We ran rVV10 on a two-dimensional crystal of AsS2 [C2] (3L) and found that its E_vac − E_VBM is 5.60 eV.
When Mo substituting for Ti (next to 6 Al and 6 Ti) in TiAl [Pmma] (1 in 16) is calculated with optB86b-vdW (remark: doubtful: it includes the strain energy of another functional's geometry), the energy of substitution is 0.06 eV.
When the Ir_Si defect in SiO2 [P6_322] (on 1 of 12 sublattice sites) is calculated with HLE17, the cell spin magnetic moment is 1 μ_B and the maximum site-projected spin moment is 0.658 μ_B.
When Bi2InO4F(010) [C2/m] (3.4 Å thick) is calculated with HSE06, the computed E_g^dir is 4.767 eV.
When the S_O defect (site 2 of 2) in YScCu2O4 [P-3m1] (on 1 of 16 sublattice sites) is calculated with r2SCAN, the a is 3.410 Å, the c-axis lattice parameter is 11.52 Å, the average distance from the impurity site to its closest neighbour is 1.988 Å and the relative change in volume per atom is 3.275 %.
When the (010) surface of Sr3Ir2Ga4 [C2/m] (6.7 Å film) is calculated with HSE06, the electronic density of states near the Fermi level (within about 0.2 eV) is 0.361 states/eV per atom.
We ran PBEsol on the V_C^0 defect in Hf2Nb2CN3 [P2/m] (32-atom cell, μ_i = μ_i(pure element)) and found that its formation energy is 1.30 eV.
We ran MS1 on the Na_In defect in Ti2InN MAX phase (on 1 of 8 sublattice sites) and found that its electronic density of states near the Fermi level (within about 0.4 eV) is 0.518 states/eV per atom.
When the Au_Rh defect (site 1 of 4) in Rh8Pt3 [C2/m] (on 1 of 24 sublattice sites) is calculated with optPBE-vdW, the electronic density of states near the Fermi level (within about 0.4 eV) is 1.548 states/eV per atom.
In the lab, Cu2CdSnSe4 (I-42m) shows a band gap of 0.96 eV (tetragonal). We ran PBE0 on stannite-type Cu2CdSnSe4 (remark: doubtful) and found that its computed widest DOS gap near the Fermi level E_F is 1.308 eV.
We ran PBEsol on SrCaAg(100) [I4mm] (5.7 Å thick) and found that its surface formation energy is 0.68 J m⁻².
When the Pb_Se^0 defect (site 3 of 3) in ordered PbS0.2Se0.6Te0.2 [Cm] (30-atom supercell) is calculated with HSE06 (remark: doubtful: the moment doesn't fit the electron count, so bands are partly filled on this k-mesh), the cell spin magnetic moment is 1.5 μ_B and the maximum site-projected spin moment is 0.290 μ_B.
When the (110) surface of La3CuO6 [P2/m] (9.5 Å film) is calculated with r2SCAN+D3(BJ)-ATM, the conduction band minimum below the vacuum level is 4.29 eV.
We ran HSE06 on the (001) surface of Ba2VS4 [I4/mmm] (15.6 Å film) (remark: doubtful: it includes the strain energy of another functional's geometry) and found that its surface formation energy is 0.19 J m⁻².
When the (11-20) surface of Mo2AlC [R3m] (4.5 Å film) is calculated with HISS, the electronic density of states near the Fermi level (within about 0.2 eV) is 0.338 states/eV per atom.
We ran HSE06 on a (100)-oriented film of SrZn2As2 (ca. 8 Å thick, in the ordered crystal's own setting) (remark: doubtful: this k-mesh is coarse for a metal) and found that its conduction band minimum below the vacuum level is 3.49 eV.
We ran SG4 on Ag5AuSn2 [Amm2] (remark: doubtful) and found that its electronic density of states near the Fermi level (within about 0.4 eV) is 0.311 states/eV per atom.
When ordered Mg0.5Zn0.25Cd0.25Te0.125S0.125Se0.75 [Cm] is calculated with WC (remark: doubtful: it includes the strain energy of another functional's geometry), the enthalpy of formation is -0.87 eV per atom.
We ran LDA on a neutral Zr vacancy (site 1 of 3) in Zr5Cu3 [P4/mmm] (32-atom cell) and found that its electronic density of states near the Fermi level (within about 0.4 eV) is 0.877 states/eV per atom.
When IrCuB [Fdd2] is calculated with PBEsol, the electronic density of states near the Fermi level (within about 0.4 eV) is 0.230 states/eV per atom.
When Au4In2SnSb(100) [I4/mmm] (5.6 Å thick) is calculated with HISS, the computed E_g is 0.00 eV.
When the V_La^0 defect in La2GaSb4 [P-4m2] (28-atom cell, μ_i = μ_i(pure element)) is calculated with r2SCAN, the formation energy is 3.74 eV.
When Mn substituting for Ti in TiZnIn2 [P4/mmm] (12.5% Mn) is calculated with WC (remark: doubtful), the cell spin magnetic moment is 3.95 μ_B.
We ran HSE06 on the Ga_Si defect in Sr3Pd7Si2 [C2/m] (on 1 of 6 sublattice sites) and found that its electronic density of states near the Fermi level (within about 0.4 eV) is 0.320 states/eV per atom.